Calculated properties

r²SCAN gives SrAgTeCl in #129 a calculated band gap of 1.95 eV.

PBEsol predicts that Pb3MoO6 in C2/m (-2% biaxial strain in the (001) plane) has a hole mass (harmonic mean over directions) of 0.554 m_e, a median energy of the optical transitions of 3.965 eV, an energy relative to the unstrained cell of 4.717 meV/atom and a mean in-plane stress, positive in tension of -2.432 GPa.

HSE06 gives zircon-type lutetium vanadate in #141 an elastic constant C33 of 328.6 GPa, an elastic constant C44 of 50.85 GPa, a Poisson's ratio (Hill average) of 0.327, a longitudinal speed of sound in a polycrystal of 5.978 km/s, a transverse speed of sound in a polycrystal of 3.033 km/s and an elastic Debye temperature of 431.6 K.

PBEsol gives magnesium orthogermanate in #122 (remark: doubtful) a hole mass (harmonic mean over directions) of 3.137 m_e, an elastic constant C11 of 95.66 GPa, an elastic constant C12 of 72.19 GPa, an elastic constant C13 of 52.19 GPa, an elastic constant C33 of 110.2 GPa and a Poisson's ratio (Hill average) of 0.293.

PBEsol predicts that Na3GaI4 in #139 (-3% uniaxial strain along [110]) has an energy relative to the unstrained cell of 1.892 meV/atom and a uniaxial stress, positive in tension of -0.587 GPa.

PBEsol gives a two-dimensional crystal of SnTiS2Se2 a calculated band gap of 0.00 eV.

r²SCAN gives Ta8NbV5 in #6 (-3% uniaxial strain along [100]) a lattice constant a of 6.746 Å, a lattice constant b of 4.618 Å, a lattice constant c of 7.932 Å, a density of 13.01 g/cm³, a mean distance to the nearest neighbour of 2.613 Å and a shortest distance from Nb to its first shell of neighbours of 2.610 Å.

PBEsol gives CsRbF4 in #141 a transverse speed of sound in a polycrystal of 1.806 km/s and an elastic Debye temperature of 224.0 K.